Crystal, Symmetry, Case, Functional, Result, lab value
CaPo, Fm-3m, -, r2SCAN+rVV10, energy of the zinc blende (B3) polymorph relative to this phase 320 meV atom⁻¹, -
2H-tungsten ditelluride, -, -, r2SCAN+rVV10, incompressibility 41 GPa, -
A-type yttrium oxide, "P-3m1, No. 164", -, r²SCAN, shear modulus G 52 GPa; modulus of elasticity 140 GPa, "Y2O3 (Ia-3): shear modulus 67 GPa; Y2O3 (cubic, Ia-3): Young's modulus 179 GPa (ceramic)"
Mg4Rh3Au, "R-3m, No. 166", (01-15) slab, r²SCAN, vacuum work function 4.11 eV, -
ThAl3, "P6_3/mmc, No. 194", -, r²SCAN, average volume per atom 21.2 A^3/atom, -
V12FeGa3, "Pmmm, No. 47", -, r²SCAN, total magnetic moment per atom 0.14 Bohr magnetons per atom, -
Lu2Co2Cl, "P6_3/mmc, No. 194", -, r²SCAN, density 8.32 g/cc; decomposition energy (negative if stable) 83 meV atom⁻¹; cohesive energy per atom 4.65 eV atom⁻¹; N(EF) 0.49 per eV per atom, -
half-Heusler ZrIrSb, -, (110) slab, r²SCAN, VBM depth below vacuum 4.15 eV, -
chalcopyrite copper gallium diselenide, "I-42d, No. 122", -, AFQMC on cohesion (against r2SCAN+rVV10), AFQMC correction to E_coh -0.12 eV atom⁻¹, -
Tl2Ni(H2P2O7)2·2H2O, P-1, -, r2SCAN+U+rVV10, shear modulus G 12 GPa; modulus of elasticity 32 GPa, -
Pr3CoO6, "Cmc2_1, No. 36", -, r2SCAN+U, average volume per atom 15.4 A^3/atom, -
SmCrO3, Pnma, -, the RPA on the spins' coupling (on r2SCAN+U's orbitals), E_AFM − EFM (RPA) -41 meV per magnetic atom; RPA cation–anion–cation exchange constant -6.8 meV, -